Simulation summary

| compound | system | method | shortest N–Si interatomic distance [angstrom] | shortest N–Ti interatomic distance [angstrom] | Bader charge of the N solute [e] | increase in normal expansion over the pure, solute-free grain boundary [angstrom] |
|---|---|---|---|---|---|---|
| N (interstitial) at the C54-TiSi2 (131) twin GB | 2.74 solute atoms per nm², with a the shortest axis and c the longest | r²SCAN | 1.82 | 2.04 | -2.30 | 0.11 |